- BiTi3 (space group Pm-3n): r2SCAN meta-GGA Curie point temperature 191 K, MFA critical temperature Tc 232 K, θCW 232 K, bandwidth of spin-wave excitations 246 meV, spin wave stiffness parameter Dsw 305 meV Å², exchange stiffness constant 4.3 pJ/m
- Ga19S81 glass: r2SCAN meta-GGA static k value 6.433